Computed values

iridium diphosphide (P2_1/c, no. 14) / HSE06 / E_form: -0.92 eV per atom
Hf4Zr2AlAs2 (Amm2, no. 38) / LAK (remark: doubtful: it includes the strain energy of another functional's geometry) / E_form: -0.63 eV per atom
Mg2Cd2ZnS5 (Cm, no. 8) / PBEsol+D3 (remark: doubtful: it includes the strain energy of another functional's geometry) / E_form: -1.05 eV per atom
Ga5N3Se3 (Pmm2, no. 25) / MS2 (remark: doubtful: it includes the strain energy of another functional's geometry) / E_form: -0.33 eV per atom
RaPo3 (P4/mbm) / r²SCAN+SOC (remark: doubtful: it includes the strain energy of another functional's geometry) / E_form: -0.81 eV per atom
Rb2TiCl4Br2 (I4/mmm) / r²SCAN / E_form: -2.02 eV per atom
tin arsenide (R3m, no. 160) / PBEsol+D3 (remark: doubtful: it includes the strain energy of another functional's geometry) / E_form: 0.00 eV per atom
Mn6Fe4CoGe (Amm2, no. 38) / r²SCAN (remark: doubtful: it includes the strain energy of another functional's geometry) / E_form: 0.11 eV per atom